DFT results

Compound, Symmetry, Case, Functional, Remark, Result
LaVO3, #62, "(100) slab, 11.0 Å thin film", DFT (PBEsol), not the ground state, magnetic moment per atom 0.40 Bohr magnetons per atom
ZrPtSSe3, #8, "2D slab, 2-layer stack", LDA+SOC, doubtful, E_vac − E_CBM 5.01 eV
W2Mo2GeSi7, #99, "Ge_{Mo}^0 (next to 10 Si), 48 atoms per supercell", DFT (PBEsol), -, density of states within about 0.4 eV of the Fermi energy 0.212 states/eV per atom
Ga4Al4As7Sb, #8, "V_{Al}^0 (site 4 of 4), 32 atoms per supercell", r2SCAN+rVV10, -, total magnetic moment per cell 1.087 μ_B; maximum atom-resolved spin moment 0.283 μ_B
BaZn2Al, #166, "Al_{Zn}^0, 32-atom cell, μi = μi(pure element)", vdW-DF-C09, doubtful: it includes the strain energy of another functional's geometry, formation energy E_f -0.05 eV
RbMgRhCl6, #149, "(11-20) slab, 9.4 Å thin film", HISS, -, valence band maximum below the vacuum level 8.43 eV
NiAl4, #139, "(110) slab, 5.9 Å thin film", r2SCAN meta-GGA, -, E_vac − EF 4.53 eV
Ca2AuCu3Ge4, #115, "Au_{Ge}^0 (site 1 of 3), 30 atoms per supercell", DFT (PBEsol), -, density of states within about 0.4 eV of the Fermi energy 0.387 states/eV per atom
LaGd2Al3F18, #71, -, HISS, -, effective mass of electrons 0.64 m_e
Zr2CrZn, #123, "Ni_{Cr}, 1 in every 8 substituted", r2SCAN+rVV10, -, density of states within about 0.4 eV of the Fermi energy 0.777 states/eV per atom; spin polarization near the Fermi level -31.02 %; total magnetic moment per cell 13.43 μ_B; maximum atom-resolved spin moment 2.906 μ_B
TaNbRu, Fmm2, -, HSE06 hybrid DFT, -, Debye temperature ΘD from the average sound velocity 338.0 K
Ta2Co, I4/mcm, "Sb substituting for Ta, 1 in 16", PBEsol+DMFT, -, highest long-lived on-site d-electron moment in the paramagnetic (PM) phase 0.094 μ_B; largest instantaneous d-electron local moment 1.440 μ_B